Computed values

O6 Te1 W1 (R-3, #148) by PET-OMAD-S (machine-learned potential) → volume 12 A^3/atom